We ran r2SCAN on the (11-20) surface of BaMgZn2Ga2 (space group P-3m1) (8.8 Å film) and found that its mean distance to the nearest neighbour is 2.748 Å, its distance between the film's outermost nuclei is 6.963 Å and its shortest distance between two atoms is 2.504 Å.
When YRhZn2Cd2 (space group Imm2) is calculated with r2SCAN (remark: doubtful: the cell is unstable against strain in DFT), the shear modulus (Hill average) is 35.16 GPa, the Young's modulus (Hill average) is 94.52 GPa, the Poisson's ratio (Hill average) is 0.344, the longitudinal speed of sound in a polycrystal is 4.179 km/s, the transverse speed of sound in a polycrystal is 2.037 km/s and the elastic Debye temperature is 260.6 K.
We ran r2SCAN on the (100) surface of AgCu9 (space group C2/m) (12.1 Å film) and found that its density of states within about 0.2 eV of the Fermi level is 0.312 states/eV per atom.
We ran PBEsol on Ag substituting for In (next to 4 Au, 3 Sb and 3 Sn) in Au4In3SnSb4 (space group Cm) (1 in 9) and found that its density of states within about 0.4 eV of the Fermi level is 0.356 states/eV per atom.
When an Al-for-Fe substitution (Al<sub>Fe</sub>) (next to 4 Fe and 8 Pd) in Fe<sub>3</sub>Pd<sub>4</sub>Ni intermetallic (space group C2/m) (1 in every 12 substituted) is calculated with r2SCAN, the density of states within about 0.4 eV of the Fermi level is 0.645 states/eV per atom, the spin polarisation near the Fermi level is -61.62 %, the net spin moment of the cell is 43.69 μB and the largest spin moment on one atom is 3.491 μB.
We ran optB88-vdW on a Mn-for-Re substitution (Mn<sub>Re</sub>) in a sheet of ReOF<sub>2</sub> (1 in every 8 substituted) (remark: doubtful: the moment doesn't fit the electron count, so bands are partly filled on this k-mesh) and found that its net spin moment of the cell is 1.333 μB and its largest spin moment on one atom is 2.630 μB.
When a neutral Mg vacancy in Ca2MgNi2 (space group P4/mbm) (30-atom cell) is calculated with SCAN+rVV10, the density of states within about 0.4 eV of the Fermi level is 0.625 states/eV per atom.
When TaRu3 (space group P63/mmc) is calculated with v2-sregTM, the density of states within about 0.2 eV of the Fermi level is 1.187 states/eV per atom.
When Cu substituting for Fe (13-fold site) in Fe2Si (space group P-62m) (1 in 18) is calculated with r2SCAN, the substitution energy is 0.70 eV.
We ran v2-sregTM on a neutral Pt vacancy in IrPt2S6 (space group C2/m) (27-atom cell) and found that its density of states within about 0.4 eV of the Fermi level is 0.408 states/eV per atom.
When the potassium lead bromide KPbBr<sub>3</sub> (space group Cmcm) is calculated with EV93, the hole mass (harmonic mean over directions) is 0.855 m_e.
We ran r2SCAN on a (1 0 0)-oriented surface of Ca<sub>2</sub>Pd<sub>2</sub>Cu intermetallic (space group Immm) (6.4-Å-thick slab) and found that its work function is 3.36 eV.
We ran PET-MAD-S 1.6 (machine-learned potential) on Cd<sub>3</sub>PbSe<sub>3</sub>S (space group Cm) and found that its transverse speed of sound in a polycrystal is 1.364 km/s and its elastic Debye temperature is 148.9 K.
We ran PET-OMAD-S (machine-learned potential) on Y<sub>2</sub>RhGa<sub>3</sub> intermetallic (space group P6<sub>3</sub>/mmc) (remark: without LO-TO splitting) and found that its top optical phonon is 235 cm-1.
When a neutral Te-on-Sc antisite (5-fold site) in Sc8P3Te3S (space group R-3m) (30-atom cell) is calculated with r2SCAN, the mean outward shift of the defect site's first shell of neighbours is 0.024 Å and the largest shift of a host atom is 0.106 Å.
When the (110) surface of Ca2AuGa (space group Fm-3m) (7.6 Å film) is calculated with r2SCAN, the surface energy is 0.77 J/m2.
We ran r2SCAN on V3Mo2Pd (space group P4/mmm) and found that its density of states within about 0.2 eV of the Fermi level is 0.983 states/eV per atom.
When a S-for-O substitution (S<sub>O</sub>) (site 1 of 2) in YGe<sub>2</sub>TaO<sub>8</sub> (space group I-4m2) (12.5% S doping) is calculated with DSH, the calculated widest gap near the Fermi level is 4.412 eV and the calculated gap between filled and empty levels is 4.412 eV.
We ran LDA on a (1 1 0)-oriented β-MoZnO<sub>4</sub> surface (10.8-Å-thick slab) and found that its electron affinity is 5.86 eV.
We ran LDA on the (11-20) surface of MgTi4InN2 (space group P-6m2) (7.6 Å film) and found that its density of states within about 0.2 eV of the Fermi level is 0.805 states/eV per atom.
We ran HSE12s on the (10-10) surface of Hf3N (space group R-3c) (8.0 Å film) (remark: doubtful: it includes the strain energy of another functional's geometry) and found that its surface energy is 2.34 J/m2.
When the (100) surface of CrAsTe (space group Pca21) (9.4 Å film) is calculated with r2SCAN, the net moment is 1.00 μB/atom.
We ran HSE06 on an As-for-P substitution (As<sub>P</sub>) (site 1 of 2) in strontium aluminum phosphide Sr<sub>3</sub>Al<sub>2</sub>P<sub>4</sub> (space group C2/c) (1 in every 16 substituted) and found that its calculated widest gap near the Fermi level is 1.974 eV and its calculated gap between filled and empty levels is 1.974 eV.
We ran HSE06+D3 on a two-dimensional crystal of Zr<sub>2</sub>HfS<sub>3</sub>Se<sub>3</sub> (space group R3) (N = 3 layers) (remark: doubtful) and found that its ionization energy is 6.45 eV.
We ran AM05 on a (11-20)-oriented Si<sub>4</sub>C surface (space group R-3m) (3.5-Å-thick slab) (remark: doubtful) and found that its density of states within about 0.2 eV of the Fermi level is 0.242 states/eV per atom.
We ran mBEEF on a Pd-for-vanadium substitution (Pd<sub>V</sub>) in yttrium vanadium oxide Y<sub>2</sub>V<sub>2</sub>O<sub>7</sub> (space group Fd-3m) (1 in every 8 substituted) (remark: doubtful: it includes the strain energy of another functional's geometry) and found that its substitution energy is 5.38 eV.
When a (11-20)-oriented ordered Cd<sub>0.6</sub>Zn<sub>0.4</sub>S<sub>0.4</sub>Te<sub>0.6</sub> surface (space group R3m) (4.3-Å-thick slab) is calculated with HSE12s, the ionization energy is 6.22 eV.
When YSc4AlN6 (space group C2/m) is calculated with r2SCAN, the shortest distance between two atoms is 2.165 Å.
When a Co-for-Pt substitution (Co<sub>Pt</sub>) (site 3 of 3) in platinum sulfide PtS (space group P4<sub>2</sub>/m) (6.25% Co doping) is calculated with r2SCAN, the net spin moment of the cell is 1 μB and the largest spin moment on one atom is 1.123 μB.
We ran HSE06 on Ba4Ir2O9 (space group P-3m1) and found that its calculated band gap is 0.00 eV.
When nickel-site selenium in hexagonal BaNiO₃ (space group P6₃mc) (1 in 6) is calculated with PBEsol, the lattice constant a is 5.602 Å, the lattice constant c is 4.884 Å, the mean distance from the doped site to its 6 nearest neighbours is 1.820 Å and the change in volume per atom is 2.485 %.
When a two-dimensional crystal of MgGeF<sub>4</sub> (space group P1) (N = 2 layers) is calculated with LDA, the calculated band gap is 4.54 eV.